Crystal & Theory & Remark & Result \\
\hline
monoclinic NbSe$_3$(001)/rhombohedral GeTe(11$\bar{2}$0) Schottky contact & r²SCAN+rVV10 with HSE06 band edges & this method failed a lab check: a barrier's change between two metals on one substrate & electron Schottky barrier 0.74 eV; hole Schottky barrier -0.14 eV \\
orthorhombic MoGe$_2$(101)/cubic Bi$_4$Ge$_3$O$_{12}$(100) Schottky contact & r²SCAN+rVV10 with HSE06 band edges & this method failed a lab check: a barrier's change between two metals on one substrate & electron Schottky barrier 1.61 eV \\
Al(001) on top of LiAlO$_2$(100) (γ-LiAlO2 structure) & r²SCAN+rVV10 with HSE06 band edges & - & electron Schottky barrier 2.22 eV \\
HfMo$_2$ on InAlAs$_2$(110) & r²SCAN with HSE06 band edges & this method failed its lab check & electron Schottky barrier 0.40 eV; hole Schottky barrier 0.96 eV \\
AuSn on AlGaSb$_2$(001) & r²SCAN with HSE06 band edges & this method failed its lab check & electron Schottky barrier 0.62 eV; hole Schottky barrier 0.23 eV \\
hexagonal WB$_2$(0001)/monoclinic BiSe$_2$(10$\bar{1}$) Schottky contact & r²SCAN+rVV10 with HSE06 band edges & this method failed a lab check: a barrier's change between two metals on one substrate & electron Schottky barrier 0.39 eV; hole Schottky barrier 0.31 eV \\
Co(0001) on top of SiO$_2$(111) (α-cristobalite structure) & r²SCAN+rVV10 with HSE06 band edges & - & electron Schottky barrier 2.67 eV \\
a-NbYO$_4$/4H-SiC & r²SCAN with hybrid band edges & a learned potential made the glass; this method failed a lab check: barrier for electrons & CBM of NbYO$_4$ relative to 4H-SiC -0.13 eV \\
trigonal IrGe$_4$(0001)/orthorhombic TlI(010) Schottky contact & r²SCAN+rVV10 with HSE06 band edges & this method failed a lab check: a barrier's change between two metals on one substrate & electron Schottky barrier 0.83 eV \\
orthorhombic CoGe$_2$(110)/cubic PbS(110) Schottky contact & r²SCAN+rVV10 with HSE06 band edges & this method failed a lab check: a barrier's change between two metals on one substrate & electron Schottky barrier -0.09 eV \\
a-Ti$_{0.9}$Y$_{0.1}$O$_{1.95}$/Si & r²SCAN with hybrid band edges & a learned potential made the glass; this method failed its lab check & CBM of Ti$_{0.9}$Y$_{0.1}$O$_{1.95}$ relative to Si 0.288 eV \\
cubic YZn(100)/tetragonal Pb$_2$ZrTiO$_6$(110) [perovskite (100)] Schottky contact & r²SCAN+rVV10 with HSE06 band edges & this method failed a lab check: a barrier's change between two metals on one substrate & electron Schottky barrier 0.00 eV; hole Schottky barrier 3.11 eV \\
tetragonal TiAl(110)/cubic Rb$_3$AuO(100) Schottky contact & r²SCAN+rVV10 with HSE06 band edges & this method failed a lab check: a barrier's change between two metals on one substrate & electron Schottky barrier -0.08 eV; hole Schottky barrier 1.04 eV \\
Nb(110) on LaGaO3(010) (orthorhombic perovskite structure) & r²SCAN+rVV10 with HSE06 band edges & the interface didn't stay intact & electron Schottky barrier 1.96 eV \\
Zr3Au on InGaAs2(001) & r²SCAN with HSE06 band edges & this method failed its lab check & electron Schottky barrier -0.24 eV; hole Schottky barrier 0.76 eV \\
Ni(001) on top of LaScO$_3$(010) (orthorhombic perovskite structure) & r²SCAN+rVV10 with HSE06 band edges & - & electron Schottky barrier 2.93 eV \\
Dy on β-Ga$_2$O$_3$($\bar{2}$01) & r²SCAN with HSE06 band edges & this method failed its lab check; 4f levels left out & electron Schottky barrier -0.09 eV; hole Schottky barrier 4.28 eV \\
Ga(010)–1L BiOI interface & r²SCAN+rVV10 with HSE06 band edges & this method failed a lab check: a barrier's change between two contacts, against spectra & electron Schottky barrier -0.366 eV \\